Simulation summary

Formula & Space group & Theory & Average volume per atom [Å³ per atom] \\
\hline
Ru2Sb3 & R-3c & PBEsol & 21.2 \\